Calculated properties

| Compound | System | Theory | Remark | Binding energy of occupied level 22 (counted from the highest, with levels of like energy grouped) [eV] | Binding energy of occupied level 23 (counted from the highest, with levels of like energy grouped) [eV] |
|---|---|---|---|---|---|
| gaseous BCl3(thf) | name: trichloro(tetrahydrofuran)boron | G0W0@ωB97X-D3(BJ)//ωB97X-D3(BJ) | not checked against measurements | 26.4 | 34.2 |